Computed values

* low-density a-InGaZnO₄ (ρ = 4.75 g/cm³), Ga atom (bonded to 4 O; 3.71 Å from the defect) at interstitial H (charge -1; as H on metal; nearest metals Zn at 1.6 Å, Zn at 1.7 Å, Ga at 3.7 Å, In at 3.8 Å and Zn at 3.9 Å): LAK on r2SCAN geometries (remark: such values missed their lab check; a learned potential made the glass; usually not the lowest form at this charge; includes a lasting rearrangement of the glass) C_Q (e²qQ/h) of ⁷¹Ga -9.1 MHz